First-principles data

HSE06 on r²SCAN geometries predicts that cleavage along a (111) plane doped with P at Si sites in cubic silicon (Si) (Fd-3m, No. 227) (phosphorus sheet concentration 3.9/nm², equivalent to 1 in every 2 primitive planar cells, neutral supercell, split at an interlayer distance of 2.36 Å) (remark: not checked against measurements; may depend on the slab's thickness; less certain, as the guest may lift the face's reconstruction) has a change in the relaxed work of separation per P atom (its segregation energy from the crystal to the new surface, negative if it embrittles) of -1.61 eV, a relative change in the relaxed work of separation (from the pure crystal's) of -32.9 % and a relaxed work of separation (both faces together) of 2.05 J/m².